{"compound": "orthorhombic CeTeCl(101) surface", "space_group": "Pnma", "system": "Cl-terminated, with Ce beneath", "method": "r²SCAN+rVV10", "surface energy [J/m2]": 0.7}
{"compound": "tetragonal In2IrO6(110) surface", "space_group": "P4_2/mnm", "system": "O-terminated, with 2 O beneath, from the bulk band edges", "method": "hybrid DFT (HSE06)", "ionization energy [eV]": 7.6}